DFT results

[r2SCAN+rVV10] monoclinic TlIn3Br8 in C2/m: average Bader charge of Tl = 0.74 e, average Bader charge of In = 1.23 e, average Bader charge of Br = -0.56 e
[r2SCAN+rVV10] Zr2Te in C2/m: average Bader charge of Zr = 0.61 e, average Bader charge of Te = -1.22 e
[r2SCAN] CaNbSi2O7 in C2: average Bader charge of Ca = 1.64 e, average Bader charge of Nb = 2.58 e, average Bader charge of Si = 3.33 e, average Bader charge of O = -1.55 e
[r2SCAN] tetragonal Fe2MnAl in P4mm: average Bader charge of Fe = -0.40 e, average Bader charge of Mn = -0.11 e, average Bader charge of Al = 0.91 e
[r2SCAN] orthorhombic EuHg5 in Cmmm: average Bader charge of Eu = 1.36 e, average Bader charge of Hg = -0.27 e
[r2SCAN+rVV10] monoclinic C4H10N4Si in P2_1: average Bader charge of Si = 2.98 e, average Bader charge of C = -0.37 e, average Bader charge of N = -0.52 e, average Bader charge of H = 0.06 e
[r2SCAN] orthorhombic Ca2MnCrN4 in Pmmn: average Bader charge of Ca = 1.50 e, average Bader charge of Mn = 1.28 e, average Bader charge of Cr = 1.74 e, average Bader charge of N = -1.50 e
[r2SCAN] C40 NbSi2: average Bader charge of Nb = 0.90 e, average Bader charge of Si = -0.45 e
[r2SCAN+rVV10] monoclinic C13H14N3O4P in C2: average Bader charge of C = 0.17 e, average Bader charge of H = 0.28 e, average Bader charge of P = 3.87 e, average Bader charge of O = -1.51 e, average Bader charge of N = -1.32 e
[r2SCAN] monoclinic Na3BO3 in P2_1/c: average Bader charge of Na = 0.87 e, average Bader charge of B = 2.37 e, average Bader charge of O = -1.66 e
[r2SCAN] monoclinic La3Au4In7 in C2/m: average Bader charge of La = 1.53 e, average Bader charge of Au = -1.29 e, average Bader charge of In = 0.08 e
[r2SCAN] NdCdGa in P-62m: average Bader charge of Nd = 1.36 e, average Bader charge of Cd = -0.35 e, average Bader charge of Ga = -1.02 e